Calculated properties

* Ti$_{2}$MnRh (space group #225): r2SCAN meta-GGA absorption of a small sphere in water (400 to 700 nm) 7.6 μm²/μm³, absorption of a small sphere in water (700 to 1350 nm) 2.5 μm²/μm³
* Ta$_{3}$Nb$_{4}$Au$_{2}$ (space group #12): r2SCAN meta-GGA formation energy -0.03 eV/atom
* BaInSn$_{6}$ (space group #38): r2SCAN meta-GGA states at the Fermi level per eV per atom of its element (Ba 5d) 0.47, states at the Fermi level per eV per atom of its element (In 5s) 0.13, states at the Fermi level per eV per atom of its element (In 5p) 0.33, states at the Fermi level per eV per atom of its element (Sn 5s) 0.066, states at the Fermi level per eV per atom of its element (Sn 5p) 0.34
* InGaP2S8 (space group P222): r2SCAN+rVV10 electron mass (along b) 1.8 m_e, electron mass (along c) 7.9 m_e, electron mass (along a) 35 m_e